Calculated properties

Within PET-MAD-S 1.6 (machine-learned potential), RbCl2F (P4/mmm) is found to have an elastic constant C44 of 0.83 GPa and a Poisson's ratio (Hill average) of 0.364.